DFT results

Compound; Space group; Method; ΔH_mix relative to GaP (P63mc) and GaSb (P63mc) [meV atom⁻¹]
hexagonal ordered GaSb0.25P0.75; No. 186; r2SCAN meta-GGA; 45.05
trigonal ordered GaSb0.875P0.125; No. 156; DFT (PBEsol); 21.22